Crystal & Symmetry & Theory & Result \\
\hline
Mg$_3$Zr & Pm-3m & r²SCAN & unscreened plasma frequency 3.33 eV; root mean square (RMS) electron velocity on the Fermi surface 3.62 ×10⁵ m/s; product of electrical resistivity ρ and carrier mean free path λ 18.0 ×10⁻¹⁶ Ω m² \\
KLi$_2$Bi$_3$Se$_6$ & C2/m & r2SCAN+rVV10 & closest Li–Se contact distance 2.72 Å; closest Bi–Se contact distance 2.78 Å; closest K–Se contact distance 3.09 Å \\
RbTlSnI$_4$ & I4mm & r2SCAN+rVV10 & energy separation between the two highest valence bands 1.56 eV \\
Mn$_6$AlGe & P4/mmm & r²SCAN & volume scaling exponent of the magnetic moment 0.97; inverse volume compressibility 95.7 GPa \\